DFT results

BeCd₃S₄ (P4̄3m), vacancy on the S sublattice
functional: HSE06
transition level ε(0/+2) measured from the VBM: 1.26 eV
transition level ε(0/+2) measured down from the CBM: 1.50 eV

β-NaFeO2-type CdGeN₂, (100) face, outermost layer N, subsurface CdGe, from the bulk band edges
functional: r2SCAN
valence band maximum below the vacuum level: 5.92 eV